| formula | symmetry | theory | result |
|---|---|---|---|
| Tl4PbSe3 | I4/mcm | DFT-PBE | total magnetic moment per atom 0.00 μB per atom |
| Hf<sub>6</sub>RuTe<sub>2</sub> | P-62m | DFT-PBE | total magnetic moment per atom 0.00 μB per atom |
| LaRh<sub>2</sub>B<sub>2</sub>C | I4/mmm | DFT-r2SCAN | total magnetic moment per atom 0.00 μB per atom |
| Rh<sub>2</sub>GaBi | P6<sub>3</sub>/mmc | DFT-r2SCAN | total magnetic moment per atom 0.00 μB per atom |
| Hf<sub>2</sub>Ni<sub>21</sub>B<sub>6</sub> | Fm-3m | DFT-r2SCAN | mean atomic volume 9.9 Å³/atom |
| RbTlCl<sub>2</sub> | Fd-3m | DFT-r2SCAN | shear modulus G 8 GPa; modulus of elasticity in tension 20 GPa |
| Mn<sub>2</sub>CrF<sub>6</sub> | P2<sub>1</sub>/c | r2SCAN+rVV10 | density ρ 4.02 g/cm³; energy relative to the most stable decomposition products 43 meV/atom; atomisation energy per atom 4.60 eV per atom |
| Tl2Hg3S4 | C2/c | r2SCAN+rVV10 | bulk modulus B 35 GPa |